Calculated properties

hybrid DFT (HSE06) predicts that Se1 Sn1 (P2₁/m, no. 11) has a calculated band gap of 0.58 eV. In the lab, Se1 Sn1 (α, Pnma) shows a band gap of 0.86 eV.
DFT (r2SCAN) predicts that Ba4 Bi1 O8 Sb1 (Cmmm, no. 65) has an energy of formation of -2.41 eV per atom.
DFT-PBEsol predicts that Ca2 Pb1 Se4 Sr1 (P2/m, no. 10) has a mean electronic relative permittivity of 7.110 and a long-wavelength refractive index (mean over directions) of 2.667.
DFT (r2SCAN) predicts that Au1 Ti1 Zn2 (P4/mmm, no. 123) has a resistivity at 300 K of 27.7 μΩ cm.
hybrid DFT (HSE06) gives Al1 Nb6 W1 (Cmmm, no. 65) a calculated band gap of 0.00 eV.
DFT (r2SCAN) gives Cd1 Na1 S2 Tl1 (C2/m, no. 12) a bulk modulus of 27 GPa.
DFT (LDA) gives HP3-SiS₂ (strained +3.38% in shear between [110] and [001]) a calculated band gap of 2.56 eV.
DFT-PBEsol gives Hf2 V1 W1 (Fm3̄m, no. 225) (at the lattice parameters of Nb₂VW) a net moment of 0.48 μB per atom.
DFT (r2SCAN) predicts that Ag1 Al1 Mg2 O4 (I4̄2m, no. 121) (remark: without LO-TO splitting) has a top optical phonon of 738 cm⁻¹.
PBEsol+DMFT gives O1 Ti6 (P3̄1m, no. 162) a largest lasting moment of a d shell in the paramagnet of 0.115 μB, a largest instantaneous moment of a d shell of 1.648 μB and a mass enhancement of the quasiparticles of 1.247.
hybrid DFT (HSE06) predicts that cubic Ca₂Ge has a calculated smallest direct gap of 1.085 eV.
SCAN+rVV10 predicts that C2 Si1 Ti1 (R3m, no. 160) ((0001)-plane biaxial strain: -1%) has an energy relative to the unstrained cell of 3.357 meV/atom and a mean in-plane stress, positive in tension of -4.534 GPa.
DFT (r2SCAN) gives Mo3 Ta2 W1 (Cmmm, no. 65) an energy of formation of -0.16 eV per atom.
DFT-PBEsol predicts that Rh1 Y1 Zn1 (Cmcm, no. 63) has a longitudinal speed of sound in a polycrystal of 4.702 km/s, a transverse speed of sound in a polycrystal of 2.372 km/s and an elastic Debye temperature of 300.7 K.
hybrid DFT (HSE06) predicts that Cd1 Li2 S3 Se1 Sn1 (Cm, no. 8) has a mean distance from Li to its 4 nearest neighbours of 2.459 Å.
DFT-PBEsol gives Cu1 Mn1 P2 Sr1 (I4̄m2, no. 119) (remark: not the ground state) a net moment of 0.60 μB per atom.